| Crystal | Space group | Case | Functional | Remark | Result |
|---|---|---|---|---|---|
| gas-phase reaction SbF → Sb + F | - | - | a collision-limit estimate on ωB97M(2)//PBE0-D3(BJ) | not checked against measurements | log10 of an upper bound on the high-pressure rate constant in s⁻¹ (200 °C) -29.1; log10 of an upper bound on the high-pressure rate constant in s⁻¹ (300 °C) -21.4; log10 of an upper bound on the high-pressure rate constant in s⁻¹ (400 °C) -16.0 |
| NiSi | Pnma, No. 62 | V_Ni–S complex, S coordination: 4 Si + 1 Ni, incl. E_f of the Ni vacancy, μ_S from S2(g), μ_Ni from elemental Ni | PBEsol on rescaled r2SCAN geometries | not checked against measurements | solution energy (without zero-point energy) 2.55 eV; solution energy (with zero-point energy from r2SCAN) 2.58 eV |
| gaseous Zn(NHMe) | - | name: (methylamido)zinc | ωB97X-D3(BJ) | - | Hirshfeld charge on the Zn atom 0.28 e; Hirshfeld charge on the methylamido ligand -0.28 e; Hirshfeld spin population on the Zn atom 0.83; Hirshfeld spin population on the methylamido ligand 0.17 |
| amorphous Al2O3 surface with an OH density of 7.2 nm⁻² | - | benzotriazole adsorbed, 1.11 nm² supercell | transition-state theory on rev-vdW-DF2//r2SCAN+rVV10 | not checked against measurements; includes a surface proton's move; one patch of a glass that a learned potential made; the slab has a lower form | Arrhenius activation energy of molecular desorption (250 °C) 1.30 eV; log10 of the rate constant of molecular desorption in s⁻¹ (150 °C) 2.9; log10 of the rate constant of molecular desorption in s⁻¹ (250 °C) 5.8; log10 of the rate constant of molecular desorption in s⁻¹ (350 °C) 7.8; log10 of the rate constant of molecular desorption in s⁻¹ (450 °C) 9.3 |
| gas-phase reaction ZnH(OMe) → ZnH2 + HCHO | - | - | ωB97M-V//PBE0-D3(BJ) | not checked against measurements | activation enthalpy at 298 K (one step) 152.4 kJ/mol; Gibbs energy of activation at 298 K and 1 bar (one step) 155 kJ/mol; Gibbs energy of activation at 500 K and 1 bar (one step) 156 kJ/mol; Gibbs energy of activation at 700 K and 1 bar (one step) 157 kJ/mol |
| 2H-MoTe2 (P63/mmc) with 12.5% of the Mo atoms replaced by Ta (1.6×10²¹ cm⁻³) | - | non-SOC calculation, bulk layered phase, ordered array of charge-neutral dopants, undoped lattice constants from r2SCAN+rVV10 | HSE06 on r2SCAN+rVV10 geometries | not checked against measurements; the band is ill-defined at some k-points; the mass is rough, as the band is strongly mixed | band velocity relative to the undoped band's (corrected for the array's band folding, at the Fermi surface) 1.06 |
| the gas-phase ion-pair formation e⁻ + Hf(NH2)2 → Hf(NH2)⁺ + NH2⁻ + e⁻ | - | - | PBE0-D3(BJ)//ωB97X-D3(BJ) | not checked against measurements; the spin-orbit correction may lower a closed shell slightly too much | thermochemical threshold energy at 0 K 10.06 eV |
| Ni vacancy on Al-terminated D513 Ni2Al3(0001) | - | lowest-energy termination, no surface reconstruction | r²SCAN | not checked against measurements; this ideal face wouldn't be stable in equilibrium | Vineyard attempt frequency 220 THz; magnitude of the saddle's imaginary frequency 3.7 THz |
| aqueous-phase hydrolysis of the Si-O linkage by H3O⁺ in the Si(OH)3-OSi(OH)3 cluster representing SiO2 | - | plus 2 explicit H2O, etchant conc. 1 M, proceeding associatively | ωB97M-V/C-PCM//B3LYP-D4 | this method missed its lab check; probably too high, as the hydronium must stay beside the bond | Gibbs energy barrier at 25 °C (largest rise from the reactants or any minimum reached first) 73.7 kJ/mol; log10 of the Eyring rate per bond in s⁻¹ (25 °C, 1 mol/L of etchant) -0.1 |
| Al-adatom (2 × 2) structure of the clean AlN(0001) surface | - | reaction Al(CH3)3(g) → Al(CH3)2* + CH3* (dissociative adsorption; Al(CH3)2 goes to the Al rest atom and CH3 to the Al adatom) at an adatom and the nearest rest atom (bare Al and bare Al), 1.00 nm² supercell | RPBE//r2SCAN+rVV10 | not checked against measurements | reaction energy (from the separated reactants to the product) -1.49 eV |
| Al adatom on Al-terminated D019 Al3Y(10-11) | - | lowest-energy termination, no surface reconstruction | PBEsol + transition-state theory with r2SCAN vibrations | the same calculation in r2SCAN missed its lab check on pure metals' adatoms; this ideal face wouldn't be stable in equilibrium | log10 of the defect's own diffusion coefficient in cm²/s at 300 °C (across [010]) -8.9; log10 of the surface mass-transport diffusivity δD in cm³/s at 100 °C (across [010], stoichiometric crystal) -23.3; log10 of the surface mass-transport diffusivity δD in cm³/s at 300 °C (across [010], stoichiometric crystal) -18.4; log10 of the surface mass-transport diffusivity δD in cm³/s at 400 °C (across [010], stoichiometric crystal) -17.1 |
| gas-phase reaction SiMe3(NEt2) → SiMe3(NHEt) + C2H4 | - | - | PBE0-D3(BJ) | not checked against measurements | activation enthalpy at 298 K (one step) 272.1 kJ/mol; activation entropy at 298 K and 1 bar (one step) -4 J/(mol K) |
| a-InGaZnO (In:Ga:Zn = 1:1:4) | - | Zn atom (bonded to 4 O at 1.88 to 2.04 Å), pristine structure from quench run 2 | r²SCAN | such values missed their lab check; a learned potential made the glass | quadrupole coupling C_Q of ⁶⁷Zn 32.1 MHz; field-gradient asymmetry η 0.38 |
| elementary step RuO(C6H6)* + * → RuO* + C6H6* on Ru(10-15) | - | - | harmonic transition-state theory on r2SCAN+rVV10//rev-vdW-DF2 | the same calculation in rev-vdW-DF2 missed its lab check on barriers | log10 of the backward rate constant in s⁻¹ (300 °C, per site at unit coverages) 6.7 |
| OH-terminated amorphous SiO2 (4.1 OH nm⁻²) | - | C atom (in C7H9O2Si; bonded to H and 2 C; one of 5 alike) of the adsorbed product of the step O-SiPh(OMe)2* + H2O → O-SiPh(OH)(OMe)* + MeOH (earlier: SiPh(OMe)3 binds at O-H and loses OMe as MeOH), 0.69 nm⁻² coverage | r2SCAN ΔSCF on r2SCAN+rVV10 geometries | not checked against measurements; one small patch, and a learned potential made the glass; the surface is metastable, as it has a lower form; the product may have lower forms | core-level C 1s binding-energy shift (relative to C bonded to H and 2 C in gaseous SiPh(OMe)3, 1.39 and 1.40 Å from its heavy neighbours) -0.27 eV; initial-state part of the C 1s shift (relative to C bonded to H and 2 C in gaseous SiPh(OMe)3, 1.39 and 1.40 Å from its heavy neighbours) 0.34 eV; final-state (screening) part of the C 1s shift (relative to C bonded to H and 2 C in gaseous SiPh(OMe)3, 1.39 and 1.40 Å from its heavy neighbours) -0.61 eV |
| elementary step Al(CH3)2Cl2* → Al(CH3)Cl2* + CH3* on θ-CuAl2(001) with Al termination | - | - | rev-vdW-DF2 | this method missed its lab check | activation barrier from the adsorbed reactant 0.62 eV |
| gas-phase dissociative ionization e⁻ + Ru(allyl)(CO)2 → Ru(CO)2 + allyl⁺ + 2 e⁻ | - | - | B2GP-PLYP-D3(BJ)//ωB97X-D3(BJ) | not checked against measurements | thermochemical threshold energy at 0 K 11.07 eV |
| gas-phase reaction Mo(CO)5 + Si(OH)(CH3)(OSiH3)2 → MoH(OSi(CH3)(OSiH3)2)(CO)5 | - | second reactant: a molecular model of a silanol beside a methyl; surface modeled: a low-k organosilicate | transition-state theory with Eckart tunneling on PBE0-D3(BJ)//ωB97X-D3(BJ) | not checked against measurements | log10 of the rate constant in cm³ molecule⁻¹ s⁻¹ (100 °C, high-pressure limit) -26.4; log10 of the rate constant in cm³ molecule⁻¹ s⁻¹ (200 °C, high-pressure limit) -24.4; log10 of the rate constant in cm³ molecule⁻¹ s⁻¹ (300 °C, high-pressure limit) -23.0; log10 of the rate constant in cm³ molecule⁻¹ s⁻¹ (400 °C, high-pressure limit) -22.0 |
| Mg and Ge co-doped wurtzite GaN (25% and 25% of cation sites, respectively) | - | fully relaxed, single Ga24Mg12Ge12N48 SQS | r²SCAN | not checked against measurements | electromechanical coupling kt² 2.5 % |
| gaseous FeCp(SiH3)(CO)⁻ | - | doublet, anion of: carbonyl(cyclopentadienyl)(silyl)iron | ωB97X-D3(BJ) | - | Hirshfeld spin population on the silyl ligand -0.02; Hirshfeld spin population on the carbonyl ligand -0.10 |
| InGaZnO4 with an amorphous structure | - | reaction Ga-O + H2 → Ga-H + H-O of one molecule with one Ga-O bond, at one 1.86 Å bond picked as typical, with the attacked Ga bonded to 4 O, and the leaving O to 2 Ga, 1 Zn and 1 In at angles of 83°, 98° and 116° to the bond | r2SCAN on r2SCAN+rVV10 geometries | the same calculation in r2SCAN+rVV10 missed its lab check on reaction energies; a learned potential made the glass; other bonds change too; the search is unsure in glasses with a metal; reducing the cations instead may be far more favourable; the attacked bond doesn't fully break | reaction energy (from the free gas and the empty glass, negative if favourable) 0.73 eV |
| a fault with a vector of about [0.32 -0.5 0.18], which began as the Al-rich antiphase boundary on (1 0 1) with displacement vector 1/2[1 -1 0] in L12 Al3Sc | - | - | LAK + Landauer transport | the same calculation in r2SCAN missed its lab check on pure metals' clean boundaries; it slid to another displacement vector as it relaxed | specific resistance 0.751 fΩ m²; mean electron reflection probability 30.0 %; Landauer conductance per area 0.3996 ×10¹⁵ S/m² |
| H–Si bond cleavage in adsorbed SiH, leaving H* and Si*, on tetragonal MoSi2(112) with Si termination | - | - | rev-vdW-DF2 | this method missed its lab check; the surface itself rearranges; the saddle is mainly another motion than the bond's breaking | activation barrier from the adsorbed reactant 0.44 eV |
| H-terminated Si(001)-(2×1) except at the reaction site | - | reaction Ge2H6(g) → GeH3* + GeH3* (dissociative adsorption; GeH3 goes to the Si atom and GeH3 to the Ge atom) at the two atoms of one dimer (bare Si and bare Ge), 2.36 nm² surface cell | RPBE//r2SCAN+rVV10 | r2SCAN+rVV10 missed its lab check on barriers; a lower path may exist | activation barrier (from the adsorbed state) 0.72 eV; transition-state energy (relative to the separated reactants) 0.77 eV; overall barrier (largest rise from any state to a later one) 0.77 eV |